{"compound": "a single Mo adatom on Ru(0001) with Sb in a quarter of its top layer", "method": "RPBE", "remark": "the same calculation in r2SCAN+rVV10 missed its lab check on metal adatoms; the added element's arrangement is assumed", "E_ads (vs. isolated atom, negative = bound) [eV]": -4.021}
{"compound": "isolated Ir adatom on Cu(100) under 3% biaxial tensile strain", "method": "r2SCAN+rVV10", "remark": "this method missed its lab check on metal adatoms", "E_ads (vs. isolated atom, negative = bound) [eV]": -5.148}
{"compound": "single Cu adatom on the Mo(110) surface alloy with 25 at.% Ag in the outermost layer", "method": "r2SCAN+rVV10", "remark": "this method missed its lab check on metal adatoms; the added element's arrangement is assumed", "E_ads (vs. isolated atom, negative = bound) [eV]": -3.789}